Calculated properties

With HSE06, we obtain for host Zn-O bond close to the interface of an amorphous Al2O3 film on amorphous In3GaZn2O8 (0.6 Å into the amorphous In3GaZn2O8 from interface 2, total charge 0, reaction: Zn-O + H2 → Zn-H + H-O) (remark: one path at one site in one model; may include a change elsewhere in the stack; the reactants have a lower arrangement; not checked against measurements) an EIS relative to neutral site + H2(g) of 1.68 eV.